First-principles data

α-cristobalite SiO2(101) surface with 4.9 single silanol groups/nm², reaction O-TaCl2(OH)2* + H2O → O-TaCl(OH)3* + HCl (co-reactant's ligand exchange; following O-H* + TaCl5 → O-TaCl4* + HCl and then O-TaCl4* + H2O → O-TaCl3(OH)* + HCl and then O-TaCl3(OH)* + H2O → O-TaCl2(OH)2* + HCl; the grafted Ta is bonded to one O and one OH of the surface), 1.63 nm² cell
functional: transition-state theory on HSE06-D3(BJ)//r2SCAN+rVV10 with a ωB97M-V cluster correction
remark: r2SCAN+rVV10 missed its lab check on barriers; the products lie above the transition state; the saddle may be that of another motion
log10 k for the surface reaction of the adsorbed reactant (k in s⁻¹, 300 °C): 5.9
log10 k for the surface reaction of the adsorbed reactant (k in s⁻¹, 400 °C): 7.0

2×1-reconstructed Si(001) with all other surface sites terminated by Cl, reaction GeH3SiH3(g) → GeH3* + SiH3* (dissociative adsorption) at the two atoms of one dimer (bare Si and bare Si), 2.36 nm² cell
functional: transition-state theory on r2SCAN+rVV10
remark: this method missed its lab check on barriers; a lower path may exist
log10 k for the surface reaction of the adsorbed reactant (k in s⁻¹, 800 °C): 8.6
log10 k for the surface reaction of the adsorbed reactant (k in s⁻¹, 1000 °C): 9.2

α-Al2O3(0001) hydroxylated to 15.3 bridging OH/nm², reaction O-H* + (O)2TaCl3* → (O)3TaCl2* + HCl (later ligand exchange; following O-H* + TaCl5 → O-TaCl4* + HCl and then O-H* + O-TaCl4* → (O)2TaCl3* + HCl; the grafted Ta is bonded to two O and one OH of the surface), 1.37 nm² cell
functional: transition-state theory on r2SCAN+rVV10
remark: this method missed its lab check on barriers; the products lie above the transition state
common logarithm of the barrier-crossing rate coefficient in s⁻¹ at 100 °C: 1.3
common logarithm of the barrier-crossing rate coefficient in s⁻¹ at 200 °C: 3.8
common logarithm of the barrier-crossing rate coefficient in s⁻¹ at 300 °C: 5.5
common logarithm of the barrier-crossing rate coefficient in s⁻¹ at 400 °C: 6.6

Si0.5Ge0.5(100), with OH on each dimer's Si and H on its Ge, on alternate sides of the row, etch step (*Ge)2(*GeH)Si(OH) + H2O(g) + H2O(g) → (*Ge)2Si(OH)2 + *GeH2 + H2O(g) (H2O breaking the Si-Ge dimer bond, with a second H2O as the proton's relay), at the Si that starts bonded to O at 1.66, Ge at 2.39, Ge at 2.39 and Ge at 2.46 Å, whose 2.46 Å bond breaks, 1.22 nm² cell
functional: transition-state theory on HSE06-D3(BJ)//r2SCAN+rVV10
remark: r2SCAN+rVV10 missed its lab check on barriers; a higher saddle may lie on the way; one random arrangement of the alloy
log₁₀ of the surface reaction rate constant k (s⁻¹) from the adsorbed state at 25 °C: -7.4
log₁₀ of the surface reaction rate constant k (s⁻¹) from the adsorbed state at 250 °C: 0.3
log₁₀ of the surface reaction rate constant k (s⁻¹) from the adsorbed state at 600 °C: 4.3

(0001) face of beta-Si3N4 carrying 6.0 NH2 and 6.0 NH groups per square nanometer, etch step (*N)2(*NH)Si(SH) + HF(g) + H2O(g) → (*N)2(*NH)SiF + H2O(g) + H2S(g) (HF replacing SH, with H2O as the proton's relay), 1.50 nm² cell
functional: transition-state theory on rev-vdW-DF2//r2SCAN+rVV10
remark: r2SCAN+rVV10 missed its lab check on barriers; a barrierless path may exist; a higher saddle may lie on the way
log₁₀ of the surface reaction rate constant k (s⁻¹) from the adsorbed state at 25 °C: -18.8
log₁₀ of the surface reaction rate constant k (s⁻¹) from the adsorbed state at 250 °C: -5.1
log₁₀ of the surface reaction rate constant k (s⁻¹) from the adsorbed state at 600 °C: 2.3